Simulation summary

- NbRu3Al2 [Cmmm], (010) surface, 19.1 Å film: PBE work function 4.73 eV